Simulation summary

Formula; Symmetry; Case; Functional; Surface energy [J m⁻²]
CaCdSn; P-62m; (21-31) surface; DFT-r2SCAN; 0.8